* CaHfSiO₅ (C2/c), electron transport: HSE06 + spin-orbit coupling highest power factor over relaxation time (with a coefficient of at least 100 microvolt per K, 300 K) 3.8 ×10¹⁰ W/(m K² s)
* zinc silicon arsenide (ZnSiAs₂) (R3m): r2SCAN vibrational free energy (50 K) 37 meV/atom, vibrational free energy (100 K) 33 meV/atom, vibrational free energy (200 K) 16 meV/atom, vibrational free energy (298 K) -12 meV/atom, vibrational free energy (600 K) -138 meV/atom, vibrational free energy (1000 K) -364 meV/atom
* glauberite (sodium calcium sulfate): r2SCAN strongest infrared line 1077 cm-1, strongest infrared line's intensity 1450 km/mol, total infrared intensity 6370 km/mol, highest polar longitudinal frequency 1222 cm-1
* TlTmS₂ (R3̄m), p-type carriers: HSE06 highest power factor over relaxation time (300 K) 3.0 ×10¹⁰ W/(m K² s), highest power factor over relaxation time (600 K) 8.1 ×10¹⁰ W/(m K² s), highest power factor over relaxation time (900 K) 15 ×10¹⁰ W/(m K² s)
* NiPdSi (P6̄2m), p-type carriers: r2SCAN + spin-orbit coupling (remark: The undoped crystal's own electrons and holes change the coefficient by 10 μV/K or more up to 10²¹ per cm³ at 300 K, up to 10²¹ at 600 K and up to 10²¹ at 900 K, and the second set's often at heavier doping and lower temperature too. Those values hang on the overlap, and on giving electrons and holes the same relaxation time) Seebeck coefficient at 900 K (doping 1e+18 per cm³) 23 μV/K, Seebeck coefficient at 900 K (doping 1e+19 per cm³) 23 μV/K, Seebeck coefficient at 900 K (doping 1e+20 per cm³) 23 μV/K, Seebeck coefficient at 900 K (doping 1e+21 per cm³) 23 μV/K
* yttrium borate (YBO₃) (R3̄c): r2SCAN rms displacement along one axis at 0 K (Y) 0.037 Å, rms displacement along one axis at 0 K (B) 0.053 Å, rms displacement along one axis at 0 K (O) 0.059 Å
* Ba₂GeAs₂ (P2₁/c): r2SCAN+rVV10 vibrational free energy (50 K) 21 meV/atom, vibrational free energy (100 K) 15 meV/atom, vibrational free energy (200 K) -12 meV/atom, vibrational free energy (298 K) -51 meV/atom, vibrational free energy (600 K) -213 meV/atom, vibrational free energy (1000 K) -487 meV/atom
* Sb₂TeSe₂ (R3̄m): r2SCAN+rVV10 energy above hull 47 meV/atom, cohesive energy 2.89 eV/atom, density 6.07 g/cm³, formation energy with spin-orbit coupling -0.184 eV/atom